DFT results

gas-phase ligand exchange Hf(N(CH3)2)3Cp + AlH3 → HfH(N(CH3)2)2Cp + AlH2(N(CH3)2); ωB97X-D3(BJ); Hf-N distance (reacting bond in the first reactant): 2.05 Å; Hf-N Mayer bond order (reacting bond in the first reactant): 1.04; Hirshfeld charge on the Hf in the first reactant: 0.63 e; Al-H distance (reacting bond in the second reactant): 1.59 Å; Al-H Mayer bond order (reacting bond in the second reactant): 0.95; Hirshfeld charge on the Al in the second reactant: 0.49 e